amorphous InGaZnO4 cooled from the melt at 270 K/ps, O atom (bonded to 3 Ga; 3.54 Å from the defect) at an O vacancy holding two H (charge +2; as one H on metal and a hydroxyl; the missing O was bonded to 2 Ga and 1 Zn; nearest metals Ga at 1.8 Å, Zn at 1.9 Å, Ga at 2.4 Å, In at 2.8 Å and Zn at 3.6 Å) by r2SCAN meta-GGA (remark: such values missed their lab check; a learned potential made the glass; includes a lasting rearrangement of the glass) → nuclear quadrupole coupling constant C_Q of ¹⁷O 5.77 MHz, EFG asymmetry parameter η 0.04